DFT results

P6₃/mmc Zr₂InN(0001)/P3₁21 GeO₂(101̄0) by r2SCAN+rVV10 with HSE06 band edges (remark: this method failed a lab check: a barrier's change between two metals on one substrate) → barrier height Φ_Bn 1.33 eV, barrier height Φ_Bp 4.10 eV
Fm3̄m Li₂S(111) with a Fm3̄m Al(110) overlayer by r2SCAN+rVV10 (remark: this method failed a lab check: work of separation) → work of separation 0.371 J/m2
R3̄m KTbS₂(101̄4) with a Fm3̄m CsF(100) overlayer by r2SCAN+rVV10 → work of separation 0.646 J/m2, minimum distance across the interface d_min 2.28 Å, interface dipole potential step ΔV -3.02 eV
CdSe(101̄0)–WC interface by r²SCAN → specific interfacial energy 2.28 J/m2
Fm-3m Al(100) on P4mm BaTiO3(100) by r2SCAN+rVV10 (remark: this method failed a lab check: work of separation) → work of separation 1.84 J/m2
I4/mmm KrF₂(101) with a Fm3̄m Ar(100) overlayer by r2SCAN+rVV10 → work of separation 0.0876 J/m2, minimum distance across the interface d_min 3.22 Å, interface dipole potential step ΔV -0.0738 eV
In₄GaN₅(1 0 0) surface (Cmc2₁, orthorhombic) by r²SCAN → surface formation energy 1.54 J/m2
Pm-3m NdCd(111) on P63mc GaN(10-10), fit 2 by r2SCAN+rVV10 with HSE06 band edges (remark: this method failed a lab check: a barrier's change between two metals on one substrate; 4f levels left out) → barrier height Φ_Bn 0.957 eV, barrier height Φ_Bp 2.24 eV
P6₃/mmc Er(101̄0)/P6₃/mmc BN(0001) by r2SCAN+rVV10 with HSE06 band edges (remark: this method failed a lab check: a barrier's change between two metals on one substrate; 4f levels left out) → barrier height Φ_Bn 1.35 eV, barrier height Φ_Bp 4.17 eV
PtSeS on PdS2 by HSE06 with r2SCAN's spin-orbit shift → theoretical bandgap of the bottom layer 2.21 eV, theoretical bandgap of the top layer 2.11 eV
P4₂/ncm AuBr(001) with a Fm3̄m BaS(100) overlayer by r2SCAN+rVV10 → work of separation 0.262 J/m2, minimum distance across the interface d_min 3.24 Å, interface dipole potential step ΔV -0.381 eV
R32 Ni₃Se₂(101̄1)/Fd3̄m C(111) by r2SCAN+rVV10 with HSE06 band edges (remark: this method failed a lab check: a barrier's change between two metals on one substrate) → barrier height Φ_Bn 4.06 eV, barrier height Φ_Bp 1.25 eV
P4₂/mnm MnF₂(110) covered by P4₂/mnm FeF₂(110) by r2SCAN+rVV10 with HSE06 band edges → valence band discontinuity ΔE_v (positive if higher in the film) 1.38 eV, conduction band discontinuity ΔE_c (positive if higher in the film) 0.272 eV
W/a-ZrO₂ stack by r2SCAN with HSE06 band edges (remark: a learned potential made the glass; doubtful) → barrier height Φ_Bp 3.86 eV
Hg₇CdGa₁₆O₃₂ (P4̄3m, cubic) by r2SCAN+rVV10 → total magnetic moment per atom 0.00 μ_B/atom
Fm3̄m BaO(100) with a Fm3̄m SrO(100) overlayer by r2SCAN+rVV10 → work of separation 0.415 J/m2, minimum distance across the interface d_min 2.67 Å, interface dipole potential step ΔV 0.149 eV
Fm-3m LiH(100) on P4mm BaTiO3(100) by r2SCAN+rVV10 with HSE06 band edges → valence band discontinuity ΔE_v (positive if higher in the film) 1.82 eV, conduction band discontinuity ΔE_c (positive if higher in the film) 2.50 eV
wurtzite-type BeO(101̄0) with a Ni(001) overlayer by r2SCAN+rVV10 → interface distance d_int 2.05 Å
P6/mmm YCu5(10-10) on Fm-3m MgO(100) by r2SCAN+rVV10 (remark: this method failed a lab check: work of separation) → work of separation 0.794 J/m2
Fm3̄m CeO₂(110) with a Pm3̄m KMgF₃(110) overlayer by r2SCAN+rVV10 → work of separation 0.915 J/m2, minimum distance across the interface d_min 2.39 Å, interface dipole potential step ΔV 1.98 eV
β-Si₃N₄ by r2SCAN+rVV10 → mass density 3.21 g/cm^3, energy above the convex hull of competing phases -517 meV/atom, cohesive energy 6.14 eV/atom; vs measured: density 3.21 g/cm³ (β, X-ray); Si3N4 (hexagonal): cohesive energy 5.93 eV per atom (atomization energy from thermochemical data at 298 K)
P2₁ Te₂O₅(001) with a P4₂/mnm MgF₂(110) overlayer, coincidence cell 2 by r2SCAN+rVV10 → work of separation 0.750 J/m2, minimum distance across the interface d_min 1.98 Å, interface dipole potential step ΔV 0.841 eV
P21/c La2SiO5(100) on C2/c Ta2O5(110) by r2SCAN+rVV10 → work of separation 1.56 J/m2, minimum distance across the interface d_min 2.04 Å, interface dipole potential step ΔV -1.76 eV
Pnma P₂O₅(100) with an Imm2 Cu₂GeTe₃(010) overlayer by r2SCAN+rVV10 → minimum distance across the interface d_min 2.99 Å, interface dipole potential step ΔV -0.0275 eV
Ba3Ir on amorphous HfO2 by r2SCAN with HSE06 band edges (remark: a learned potential made the glass; doubtful) → barrier height Φ_Bp 4.66 eV
NiTl on amorphous HfO2 by r²SCAN (remark: a learned potential made the glass; this method failed a lab check: effective work function on HfO₂) → gate electrode EWF 3.96 eV
Fm-3m Cu(100) on R-3c GaF3(01-12) by r2SCAN+rVV10 with HSE06 band edges (remark: this method failed a lab check: a barrier's change between two metals on one substrate) → barrier height Φ_Bn 0.424 eV, barrier height Φ_Bp 7.34 eV
P6₃/mmc InGaO₃(0001) covered by P6₃/mmc MoSe₂(0001) by r2SCAN+rVV10 with HSE06 band edges → valence band discontinuity ΔE_v (positive if higher in the film) 2.41 eV, conduction band discontinuity ΔE_c (positive if higher in the film) 0.517 eV
Pm-3n Nb3Te(111) on P21/m V2O5(001) by r2SCAN+rVV10 (remark: this method failed a lab check: work of separation) → work of separation 3.79 J/m2
TiN(001) on ScPO4(100) (zircon structure) by r2SCAN+rVV10 → interface distance d_int 2.11 Å
Ba₂PbTiO₆ (Fm3̄m, cubic) by r²SCAN → bulk modulus B 151 GPa
ErIr₃B₂(202̄1) surface (P6/mmm, hexagonal) by r²SCAN → surface formation energy 2.06 J/m2